amorphous SiO2 with 4.1 OH per nm², band of the Hf-Cl stretch of Cl bonded to Hf (mixed with the torsion of OH bonded to Si; 2 modes per cell) at the reacting site after the step O-H* + HfCl4 → O-HfCl3* + HCl, 1.5 nm² cell by PBEsol (remark: such values missed their lab check in r2SCAN+rVV10; one small patch, and a learned potential made the glass; the product may have lower forms; less sure, as it couples to atoms that were held) → harmonic wavenumber (intensity-weighted mean) 406 cm-1